Calculated properties

Formula & Case & Method & Remark & Enthalpy change from the free reactants at 298 K [kJ/mol] \\
\hline
entrance complex for the W(CH2)(CH3)5 + H2 abstraction channel of the gas-phase H + W(CH3)6 reaction & spin doublet & PW6B95-D3(BJ)//ωB97X-D3(BJ) & not checked against measurements & -0.3 \\
product complex of the gas-phase ligand exchange Ir(CH2CHCH2)(CO)3 + SiH3N(CH3)2 → Ir(N(CH3)2)(CO)3 + SiH3CH2CHCH2 & S = 0 & ωB97M-V//ωB97X-D3(BJ) & not checked against measurements & 52.9 \\
product complex of the gas-phase protolysis Ir(Me-amd)(CO)2 + HCl → IrCl(CO)2 + HMe-amd & singlet; HMe-amd: N,N'-dimethylacetamidine, Me-amd: N,N'-dimethylacetamidinate & PBE0-D3(BJ)//ωB97X-D3(BJ) & not checked against measurements & -129.7 \\
product complex of the gas-phase ligand exchange Ti(CH3)CpCl2 + Al(CH3)3 → Ti(CH3)2CpCl + Al(CH3)2Cl & S = 0 & PW6B95-D3(BJ)//ωB97X-D3(BJ) & not checked against measurements & -66.7 \\